Within PET-OMAD-S (machine-learned potential), CdGa4P4Se (#160) is found to have a C44 of 33.38 GPa, a Hill-averaged Poisson ratio of 0.273, an isotropic aggregate V_P of 5.177 km s⁻¹, an isotropic aggregate V_S of 2.895 km s⁻¹ and a Debye temperature from elastic wave velocities of 345.3 K. BaCa2P2 (#164) (+1.5% [11-20] uniaxial strain) was studied in HSE06, where its calculated lowest direct bandgap equals 2.288 eV, its strain energy equals 1.142 meV per atom and its uniaxial normal stress (compression negative) equals 0.826 GPa.